Simulation summary

ScWGe2 (Pnnm) by r2SCAN => volume 17.3 Å3/atom
Cs2AgScF6 (Fm-3m) by r2SCAN => heat of formation -3.21 eV atom⁻¹
FeZrF$_7$ (P2$_1$, #4) by r2SCAN+U+rVV10 => largest atomic magnetic moment 4.08 μ_B, saturation magnetisation μ_0M_s 0.00 T, magnetic energy difference ΔE = E$_{other}$ − E$_{FM}$ (lowest-energy other order) -1 meV per magnetic atom
SrO (P4/nmm) by r2SCAN => electronic part of the relative permittivity at the r²SCAN level 3.82; vs expt.: SrO (NaCl type, Fm-3m): electronic permittivity = 3.31
YIn$_4$N$_5$ (Pnma, #62) by r2SCAN => D$_{calc}$ 6.56 g/cm^3, signed distance to the hull of all other phases (positive above) 162 meV atom⁻¹, cohesive energy (E$_{coh}$) 4.08 eV atom⁻¹
Co$_2$MnO$_4$ (P4$_1$22, #91) by r2SCAN+U => largest atomic magnetic moment 2.63 μ_B, saturation magnetisation μ_0M_s 0.48 T, magnetic energy difference ΔE = E$_{other}$ − E$_{FM}$ (lowest-energy other order) -35 meV per magnetic atom; vs expt.: Co2MnO4 (spinel, Fd-3m): saturation moment per atom = 0.0057 μB
Ba$_2$GaSe$_3$ (C2/c, #15) by r2SCAN => D$_{calc}$ 4.89 g/cm^3, signed distance to the hull of all other phases (positive above) 38 meV atom⁻¹, cohesive energy (E$_{coh}$) 4.20 eV atom⁻¹
Fe3Pt (Pm-3n) by r2SCAN => D$_{calc}$ 11.42 g/cm^3, signed distance to the hull of all other phases (positive above) -2 meV atom⁻¹, cohesive energy (E$_{coh}$) 5.13 eV atom⁻¹, N(E$_F$) 0.51 per eV per atom
Rh$_2$WO$_6$(211) slab (P4$_2$/mnm, #136) by r2SCAN+rVV10 => E$_{vac}$ − E$_F$ 5.66 eV
Sc(AsF6)F2 (P21/c) by r2SCAN+rVV10 => heat of formation -3.04 eV atom⁻¹
Mn$_2$RuAl$_2$Ge(110) slab (P4/mmm, #123) by r2SCAN => E$_{vac}$ − E$_F$ 4.65 eV
ZrSnO$_4$ (Cmmm, #65) by r2SCAN => volume 12.5 Å3/atom
4H-SrMnO$_3$ by r2SCAN+U => D$_{calc}$ 5.42 g/cm^3, signed distance to the hull of all other phases (positive above) -30 meV atom⁻¹
cubic perovskite SrCoO3 (Pm-3m) by PBEsol+DMFT at 600 K, paramagnetic => DMFT instantaneous local magnetic moment 2.43 μ_B, long-time local moment from DMFT 2.07 μ_B, band gap of the paramagnetic state from DMFT 0.0 eV
Ti$_4$In$_3$B$_2$ (P4/mmm, #123) by r2SCAN => heat of formation -0.17 eV atom⁻¹
Tm4ScOsTe4 (Cm) by r2SCAN+rVV10 (remark: 4f moments left out) => largest atomic magnetic moment 0.11 μ_B, saturation magnetisation μ_0M_s 0.04 T, magnitude of the spin polarization at the Fermi level 38 %
Cu3SF (P1) by r2SCAN+rVV10 => heat of formation -0.63 eV atom⁻¹
stannite Cu$_2$HgSiTe$_4$(001) slab by r2SCAN+rVV10 => ionization energy 4.77 eV
CaCdVO$_3$Te (P2$_1$, #4) by r2SCAN (remark: the magnetic order is undecided) => largest atomic magnetic moment 1.46 μ_B, saturation magnetisation μ_0M_s 0.09 T, magnitude of the spin polarization at the Fermi level 53 %, magnetic energy difference ΔE = E$_{other}$ − E$_{FM}$ (lowest-energy other order) 0.0 meV per magnetic atom
MnFe (P4/mmm, #123) by r2SCAN => largest atomic magnetic moment 3.50 μ_B, saturation magnetisation μ_0M_s 1.15 T, magnitude of the spin polarization at the Fermi level 29 %, magnetic energy difference ΔE = E$_{other}$ − E$_{FM}$ (lowest-energy other order) -117 meV per magnetic atom
orthorhombic CrVO$_4$ (Cmcm, #63) by r2SCAN+U => net magnetic moment μ 0.00 Bohr magnetons per atom
NiSb$_3$O$_6$ (P$\bar{1}$, #2) by r2SCAN+U+rVV10 (remark: the magnetic order is undecided) => largest atomic magnetic moment 1.70 μ_B, saturation magnetisation μ_0M_s 0.08 T, magnetic energy difference ΔE = E$_{other}$ − E$_{FM}$ (lowest-energy other order) -9 meV per magnetic atom
Au$_2$O$_3$Se$_3$S (P1, #1) by r2SCAN+rVV10 => D$_{calc}$ 6.72 g/cm^3, signed distance to the hull of all other phases (positive above) -15 meV atom⁻¹
Mn3Co (Immm) by r2SCAN => D$_{calc}$ 7.18 g/cm^3, signed distance to the hull of all other phases (positive above) 46 meV atom⁻¹, cohesive energy (E$_{coh}$) 3.73 eV atom⁻¹, N(E$_F$) 0.49 per eV per atom
Y$_4$CoSi$_2$ (P2$_1$, #4) by r2SCAN => volume 23.4 Å3/atom
Cr(BF$_4$)$_2$ (P4$_2$/m, #84) by r2SCAN+U+rVV10 => G-modulus 9 GPa, modulus of elasticity 24 GPa
TbInZrS$_5$ (P2$_1$/c, #14) by r2SCAN+rVV10 => volume 21.0 Å3/atom
SrAlO2F (Pnma) by r2SCAN => heat of formation -3.55 eV atom⁻¹
Na2ZnSnO4 (I-42m) by r2SCAN => D$_{calc}$ 4.26 g/cm^3, signed distance to the hull of all other phases (positive above) 169 meV atom⁻¹, cohesive energy (E$_{coh}$) 3.95 eV atom⁻¹
MnO (C2/c) by r2SCAN => G-modulus 27 GPa, modulus of elasticity 76 GPa; vs expt.: MnO (Fm-3m): shear modulus = 67.6 GPa (350 K), Young's modulus = 176 GPa (polycrystal, 298 K)
InGeSb (P3$_1$, #144) by r2SCAN+rVV10 => heat of formation -0.04 eV atom⁻¹
Nb$_2$CrC$_3$ (I4/mmm, #139) by r2SCAN => net magnetic moment μ 0.39 Bohr magnetons per atom